Calculated properties

bare GaAs(110), C atom (bonded to 2 H, C and Al, and to Ga of the surface) of intact adsorbed AlEt3, coverage 0.74 per nm²
functional: PBEsol ΔSCF on r²SCAN+rVV10 geometries
remark: its lab check passed, but had no case like this; partly dissociated, with a bond stretched by over 18%
BE(C 1s) relative to E_vac of the surface prior to adsorption (single-line experimental calibration): 289.13 eV